Computed values

We ran optB86b-vdW on r2SCAN geometries on the point defect Ni_Ru in tetragonal Ru₂Al₃ (I4/mmm) (remark: not checked against measurements) and found that its solution energy (against bulk Ni and bulk Ru) is 0.29 eV. We ran PBEsol on HSE06 geometries on the point defect Fe_Ge in rutile GeO₂ (charge 0, spin 1, about D2h symmetry, nucleus: Fe with 6 O at 1.87 to 1.88 Å, part of the defect and with the most spin) and found that its net spin on the atom (in its Voronoi cell) is 1.631 electrons. We ran r2SCAN molecular dynamics on one impact of a neutral 50 eV Ar atom on β-Si3N4(0001) with 6.0 NH2 and 6.0 NH per nm², after adding 2.7 HCl per nm² (incident along the normal, on a line that passes 1.67 Å from Cl 1.9 Å above the top and 1.51 Å from H 0.5 Å above the top, slab at 0 K, depths below the host's highest atom, negative above it) (remark: one trajectory, not a mean) and found that its kinetic energy of the slab (at 0.8 fs) is 0.00 eV, its kinetic energy of the slab (at 5 fs) is 0.00 eV, its kinetic energy of the slab (at 9.2 fs) is 0.00 eV, its kinetic energy of the slab (at 13.4 fs) is 0.10 eV, its kinetic energy of the slab (at 17.7 fs) is 0.93 eV and its kinetic energy of the slab (at 22.2 fs) is 3.13 eV. We ran r²SCAN on V_N near the Si₃N₄/Si(001) interface (0.3 Å from interface 1 on the amorphous Si₃N₄ side) (remark: one site in one model; the carrier is trapped on other atoms nearby; the defect moves or rebonds away from this site; the same calculation in HSE06 missed its lab check) and found that its transition level above valence band of Si (0/-1) is 0.27 eV. When an O atom (neighbours Ga at 1.90 Å (which has 4 O), Zn at 1.98 Å (4 O), In at 2.13 Å (5 O); 1.72 Å from the defect) at an O vacancy (charge +2; the missing O was bonded to 3 In and 1 Ga; nearest metals Ga at 2.2 Å, In at 2.3 Å, In at 2.4 Å, In at 2.5 Å and Zn at 3.2 Å) in amorphous 3:1:2 indium-gallium-zinc oxide (1 eV line broadening, absolute energy scale set by the measured peak of ZnO) is calculated with r2SCAN with a full core hole (remark: not checked against measurements; a learned potential made the glass), the peak cross-section of the O K-edge absorption (1st of 4 peaks) is 1.51 Mb, the peak cross-section of the O K-edge absorption (2nd of 4 peaks) is 0.55 Mb, the peak cross-section of the O K-edge absorption (3rd of 4 peaks) is 0.54 Mb and the peak cross-section of the O K-edge absorption (4th of 4 peaks) is 0.36 Mb. When Pd_5/F-TiN(111) (full F layer on the next N sites) (minimum-energy configuration found, non-reacted with the surface) is calculated with GGA-PBEsol (remark: the same calculation in r2SCAN+rVV10 missed its lab check; rests on an intact structure that is metastable against reacting with the surface; an idealized termination), the binding energy per atom against isolated adatoms (positive if bound) is 1.13 eV, the energy to detach one atom as an isolated adatom is 1.58 eV, the energy per atom relative to the bulk metal is 2.32 eV and the binding energy per atom against free atoms (positive if bound) is 2.12 eV. We ran r2SCAN+rVV10 on the band of the antisymmetric Ga-N stretch of NH bonded to three Ga (mixed with the Ga-O stretch of OH bonded to Ga; 11 modes per cell) on OH/H-terminated GaN(101̄0) (one OH on each surface Ga, one H on each surface N) (lateral cell size 1.0 nm²) (remark: not checked against measurements; less sure, as it couples to atoms that were held) and found that its infrared intensity (per cell, field normal to the surface) is 0.0 km/mol. When an O atom (bonded to 2 In and 1 Ga; to 3 In and 1 Ga without the defect; 3.05 Å from the defect) at an O vacancy (charge +2; the missing O was bonded to 1 In and 2 Ga; nearest metals Ga at 2.1 Å, Ga at 2.2 Å, In at 2.8 Å, In at 3.4 Å and In at 3.5 Å) in amorphous 3:1:1 indium-gallium-zinc oxide is calculated with r²SCAN (remark: not checked against measurements; a learned potential made the glass; without the cell's charged background, about 0.2 eV higher per unit of positive charge; with the core hole its sign may differ), the initial-state O 1s binding-energy shift (relative to its element's mean in the defect-free film) is 0.04 eV and the initial-state O 1s binding-energy shift (relative to the same atom without the defect) is 0.30 eV. When an ordered monolayer of the carboxylic acid C12H24O2 (R-COOH → RCOO* + ½ H2, R = undecyl) on bare Pt(111) (5 molecules per nm², 1 per cell) is calculated with rev-vdW-DF2 (remark: this kind of calculation missed its lab check), the monolayer thickness (from the uncoated surface's top atom to the molecules', not counting H) is 14.9 Å. When an O vacancy near the interface of amorphous SiO2 on β-Ga2O3(010) (3.1 Å into the amorphous SiO2 from interface 1, at a site bonded to 2 Si) is calculated with HISS (remark: one site in one model; a nearby site is lower; a lower state of another sort isn't counted; the same calculation in HSE06 missed its lab check), the effective correlation energy U (charge +1) is -2.04 eV. We ran r²SCAN on an O atom (bonded to 3 In and 1 Zn; to 2 In and 1 Zn without the defect; 3.32 Å from the defect) at interstitial H (charge -1; as H on metal; nearest metals In at 1.8 Å, In at 1.9 Å, Zn at 2.6 Å, In at 3.2 Å and Zn at 3.5 Å) in amorphous oxide of In and Zn in the atomic ratio 2:1 (remark: not checked against measurements; a learned potential made the glass; usually not the lowest form at this charge; without the cell's charged background, about 0.2 eV higher per unit of positive charge; with the core hole its sign may differ) and found that its initial-state O 1s binding-energy shift (relative to its element's mean in the defect-free film) is -0.10 eV and its initial-state O 1s binding-energy shift (relative to the same atom without the defect) is 0.24 eV. We ran LAK with a full core hole on r2SCAN geometries on an O atom (neighbours Ga at 1.88 Å (which has 4 O), Ga at 1.95 Å (3 O), Zn at 2.01 Å (5 O), In at 2.32 Å (5 O); 2.52 Å from the defect) at an O vacancy (charge 0; the missing O was bonded to 2 In, 1 Ga and 1 Zn; nearest metals Zn at 1.5 Å, Ga at 1.7 Å, In at 2.2 Å, In at 2.7 Å and In at 3.2 Å) in amorphous 3:2:1 indium-gallium-zinc oxide (1 eV line broadening, absolute energy scale set by the measured peak of ZnO) (remark: not checked against measurements; a learned potential made the glass) and found that its peak cross-section of the O K-edge absorption (1st of 2 peaks) is 1.15 Mb and its peak cross-section of the O K-edge absorption (2nd of 2 peaks) is 0.65 Mb. When Mg on Hf's site next to Si on Hf's site in HfO2 (Pca21) (charge -1, spin 1/2, about C1 symmetry, nucleus: Hf with 7 O at 2.05 to 2.32 Å, 3.45 Å from the atom with the most spin) is calculated with PBEsol on HSE06 geometries (remark: this charge is never the stable one; the electron may be partly the host's own), the net spin on the atom (in its Voronoi cell) is -0.001 electrons. When an unsupported (112) film with a thickness of 0.68 nm, made of tetragonal NbAs (I4₁md) (non-symmetric slab, 6 layers of atoms, niobium-terminated upper face decorated with ordered hydrogen adatoms at an areal density of 3.2 nm⁻²) is calculated with PBEsol on rescaled r2SCAN geometries (remark: functionals differ widely on its moments), the density of states at the Fermi level (per atom of the conductor) is 1.06 states/(eV atom). When a surface Al atom (bonded to 5 O, and to O of the adsorbate; 0.3 Å below the adsorbate-free surface's top heavy atom; one of 2 alike) beside intact adsorbed acetylacetone (enol) on pristine (11̄02) facet of α-phase Al₂O₃ (surface coverage 0.82 nm⁻²) is calculated with PBEsol ΔSCF on r2SCAN+rVV10 geometries (remark: its calibration, in a metal, may not carry over; at best metastable, as a reacted form is lower), the core-level Al 2p3/2 binding energy (from the vacuum level of the adsorbate-free surface, calibrated to one measured line) is 79.10 eV. We ran rev-vdW-DF2 on CCCH(O)O/Ir(100) (remark: this method missed its lab check) and found that its formation energy (against CH4(g), H2O(g) and H2(g)) is 4.75 eV. We ran r2SCAN ΔSCF on r2SCAN+rVV10 geometries on a Sn atom (in C2H7O3Sn; bonded to 3 O, and to 2 O of the surface) of the adsorbed product of the step O-Sn(OMe)3* + H2O → O-Sn(OH)(OMe)2* + MeOH (earlier: Sn(OMe)4 monomer binds at O-H and loses OMe as MeOH) on hydroxylated wurtzite ZnO(0001) with a bridging OH density of 5.6 × 10¹⁴ cm⁻² (surface coverage 0.92 nm⁻²) (remark: not checked against measurements; the slab has an unscreened polarization field; the product may have lower forms) and found that its core-level Sn 3d5/2 binding-energy shift (relative to Sn bonded to 4 O in gaseous Sn(OMe)4) is -3.11 eV, its initial-state part of the Sn 3d5/2 shift (relative to Sn bonded to 4 O in gaseous Sn(OMe)4) is -1.90 eV and its final-state (screening) part of the Sn 3d5/2 shift (relative to Sn bonded to 4 O in gaseous Sn(OMe)4) is -1.21 eV. We ran r2SCAN on r2SCAN+rVV10 geometries on the reaction Si-N + CH3OH → Si-OCH3 + H-N of one molecule with one Si-N bond in amorphous SiOCN with 11% H (modelled as Si40O40N18C10H14) (at one 1.78 Å bond picked as typical, with the attacked Si bonded to 1 O, 2 N and 1 C, and the leaving N to 3 Si at angles of 109° and 126° to the bond) (remark: not checked against measurements; the glass is a bond-switching model) and found that its energy of the molecule beside the bond before it reacts (relative to the free gas and the empty glass) is 0.16 eV. We ran r²SCAN on the point defect La_Si in orthorhombic TiSi (Pnma) (remark: not checked against measurements) and found that its solution energy (against bulk La and bulk Si) is 5.18 eV. When an unsupported (001) film with a thickness of 5.38 nm, made of tetragonal Al₃Zr (I4/mmm) (D0_23, 37 layers, both faces aluminum-terminated, cutting plane 2.14 Å above the next aluminum/zirconium layer) is calculated with r²SCAN (remark: not checked against measurements), the excess energy over the bulk crystal (0 K, surplus atoms referred to Al metal) is 0.056 eV/atom and the excess energy per nominal surface area (0 K, surplus atoms referred to Al metal) is 1.42 J/m². When the etch step H(g) → H (on the site's neighbour Ge), with the surface's Ge-Ge parted (the first reaction of H• near the Ge-Ge back bond of (*Ge)3GeF) on fluorine-terminated germanium (111) with one Ge-F bond per top-layer atom (periodic slab with a lateral area of 1.25 nm²) is calculated with rev-vdW-DF2//r2SCAN+rVV10 (remark: not checked against measurements; a state is metallic, and so sensitive to the k-mesh; a structure isn't fully relaxed), the reaction energy (from the separated reactants to the product) is -1.31 eV. We ran r²SCAN on a Zn atom (bonded to 3 O; 3.12 Å from the defect) at interstitial H (charge +1; as a hydroxyl; nearest metals Ga at 2.5 Å, Zn at 2.6 Å, In at 3.0 Å, Zn at 3.0 Å and Zn at 3.1 Å) in amorphous 1:3:6 indium-gallium-zinc oxide (remark: such values missed their lab check; a learned potential made the glass) and found that its quadrupole coupling C_Q of ⁶⁷Zn is 60.5 MHz and its field-gradient asymmetry η is 0.19. We ran r²SCAN on the bound F–vacancy pair, with the vacancy on the N site, in hexagonal Ti₂AlN (P6₃/mmc) (F in 6-fold Ti coordination) and found that its Bader charge of F is -0.89 e and its Bader volume of F is 9.2 Å³. We ran r²SCAN on vanadium replacing copper in tetragonal CuAl₂ (I4/mcm) (remark: not checked against measurements) and found that its solution energy (against bulk V and bulk Cu) is 1.12 eV.